Nd3BeCrS7 (P63), at 300 K by r2SCAN → median mean free path of heat-carrying phonons 54 nm, median speed of heat-carrying phonons 2.4 km s⁻¹, τ_median of heat-conducting phonons 17 ps
Mn2PtS6 (No. 12), temp. 600 K by r²SCAN+rVV10 → cubic anharmonic force as a percentage of the harmonic force at classical thermal displacements 22, 100 × τ_4ph⁻¹/τ_total⁻¹ for heat-carrying modes 12, coherence contribution to lattice thermal conductivity in percent 1
SrCu3O4 (No. 65), temp. 600 K by r2SCAN → median v_g (heat carriers, highest-κ direction) 2.8 km s⁻¹, median lifetime of phonons carrying heat along the best-conducting direction 1.2 ps
SrCa2N2 (No. 164), holes by HSE06 + spin-orbit coupling → peak relaxation-time-normalized power factor at 300 K 19 ×10¹⁰ W/(m K² s), peak relaxation-time-normalized power factor at 600 K 43 ×10¹⁰ W/(m K² s), peak relaxation-time-normalized power factor at 900 K 54 ×10¹⁰ W/(m K² s)
PbB5O7F3 (No. 36) by r2SCAN (remark: signs depend on the cell's orientation) → second-order nonlinear coefficient d31 -1.99 pm/V, second-order nonlinear coefficient d33 1.30 pm/V, second-order nonlinear coefficient d32 0.78 pm/V
PtTiO4 (No. 109) by r²SCAN + spin-orbit coupling (remark: The undoped crystal's own electrons and holes change the coefficient by 10 μV/K or more up to 10¹⁹ per cm³ at 900 K, and the second set's often at heavier doping and lower temperature too. Those values hang on the gap, and on giving electrons and holes the same relaxation time. r2SCAN usually makes a gap too narrow. HSE06 gives these bands a gap of 2.34 eV) → intrinsic a-axis conductivity normalised by the relaxation time τ at 600 K 0.00038 ×10¹⁸ per Ω m s, intrinsic a-axis conductivity normalised by the relaxation time τ at 900 K 0.018 ×10¹⁸ per Ω m s, ratio of c-axis electrical conductivity to relaxation time at 600 K without doping 0.00047 ×10¹⁸ per Ω m s, ratio of c-axis electrical conductivity to relaxation time at 900 K without doping 0.023 ×10¹⁸ per Ω m s
IrB (Cmcm) by PBEsol + spin-orbit coupling → plasma frequency along the a axis 3.8 eV, ħω_p,b 2.9 eV, c-axis plasma frequency 3.4 eV
YNiIn2 (No. 63) by r2SCAN → a-axis CTE at 300 K 13.3 ppm/°C, b-axis CTE at 300 K 11.3 ppm/°C, linear thermal expansion coefficient along the c axis at 300 K 15.9 ppm/°C
KFeCl3 (No. 62) by r²SCAN+U → heat of formation -1.66 eV atom⁻¹
Sr(OH)Cl (No. 186) by r2SCAN → longitudinal e_max 0.40 C/m2, largest longitudinal piezoelectric modulus d 9.1 pC/N, largest shear piezoelectric strain coefficient 14.1 pC/N, magnitude of the hydrostatic piezoelectric coefficient d_h 2.1 pC/N, maximum longitudinal piezoelectric voltage coefficient g_33* 170 mV m/N, max. thickness-mode k² 5.0 %
AgMg2WO6 (No. 1), temp. 600 K by r2SCAN → lattice component of thermal conductivity (κ_l) 2.0 W/m-K, phonon thermal conductivity of the isotopically pure crystal 2.0 W/m-K, lattice thermal conductivity at a grain size of 100 nm 1.8 W/m-K, lattice contribution to the thermal diffusivity 0.60 mm²/s, C_V per unit volume 3.38 MJ/(m³ K), heat-capacity-weighted anharmonic phonon linewidth as a percentage of frequency 7.1
NiRe2O8 (No. 12) by r²SCAN+U+rVV10 → linear strain along a (%) per 1% increase in volume 0.12, relative change in lattice constant b (%) for a volume expansion of 1% -0.12, percentage change in lattice constant c for a volume change of 1% 0.99
LaCuW2O8 (P-1) by r²SCAN + spin-orbit coupling (remark: The undoped crystal's own electrons and holes change the coefficient by 10 μV/K or more up to 10¹⁸ per cm³ at 900 K, and the second set's often at heavier doping and lower temperature too. Those values hang on the gap, and on giving electrons and holes the same relaxation time. r2SCAN usually makes a gap too narrow. HSE06 gives these bands a gap of 2.63 eV) → Seebeck coefficient along the maximum-conductivity direction at zero doping and T = 900 K -554 uV/K, 900 K undoped thermopower along the axis of second-highest σ -735 uV/K, zero-doping Seebeck coefficient at 900 K in the third most conductive principal direction -384 uV/K
Y3Si6N11 (No. 100) by r2SCAN (remark: signs depend on the cell's orientation) → optical-phonon contribution to the Pockels tensor element r13 -1.32 pm/V, optical-phonon contribution to the Pockels tensor element r33 -1.81 pm/V, optical-phonon contribution to the Pockels tensor element r51 -0.08 pm/V
C12H12CdCl2N2O2 (P-1) by r²SCAN+rVV10 → average frequency weighted by the N partial VDOS 696 cm^-1, average frequency weighted by the H partial VDOS 1699 cm^-1, average frequency weighted by the Cd partial VDOS 101 cm^-1, average frequency weighted by the C partial VDOS 867 cm^-1, average frequency weighted by the O partial VDOS 556 cm^-1, average frequency weighted by the Cl partial VDOS 161 cm^-1
ScTiSbO6 (No. 163) by r2SCAN (remark: without LO-TO splitting) → highest Γ-point phonon frequency 733 cm^-1
MoCo2B4 (No. 71) by r2SCAN → a-axis resistivity at 300 K 11 μΩ·cm, 300 K resistivity in the b direction 9.0 μΩ·cm, c-axis resistivity at 300 K 15 μΩ·cm
LaPdF6 (No. 2) by r2SCAN (remark: without LO-TO splitting) → highest Γ-point phonon frequency 552 cm^-1
Sr3Ga2N4 (Pnna) by HSE06 → high-frequency dielectric constant 5.22, n 2.28, refractive index anisotropy (Δn) 0.120, sub-bandgap reflectance 0.153, clamped-ion polarisability 20.3 Å³ per formula unit
beta-GaSe (P63/mmc), at 600 K by r²SCAN+rVV10 → median v_g (heat carriers, highest-κ direction) 1.8 km s⁻¹, median lifetime of phonons carrying heat along the best-conducting direction 24 ps
SnTeSe (No. 12), temp. 600 K by r²SCAN+rVV10 → median group velocity of heat-carrying phonons along the direction of lowest thermal conductivity 0.96 km s⁻¹, median heat-carrier lifetime in the least thermally conductive direction 20 ps
Ca2Bi2O2Se3 (C2/m) by r2SCAN (remark: has imaginary modes) → most negative vibrational frequency of the lattice -25 cm^-1, highest phonon frequency ω_max 558 cm^-1, highest LO phonon frequency at Γ 557 cm^-1
Ba5Au2O8 (No. 139), temp. 300 K by r2SCAN → median mean free path of heat-carrying phonons 8.9 nm, median speed of heat-carrying phonons 2.0 km s⁻¹, τ_median of heat-conducting phonons 5.0 ps
YAsTe (No. 62), temp. 600 K by r²SCAN+rVV10 → frequency ω at which the normalized cumulative κ_L reaches 50% 60 cm^-1, frequency ω at which the normalized cumulative κ_L reaches 90% 125 cm^-1